First-principles data

| Compound | Space group | Theory | Volume [Å³/atom] |
|---|---|---|---|
| CdHg7S6Se2 | No. 156 | r2SCAN meta-GGA | 27 |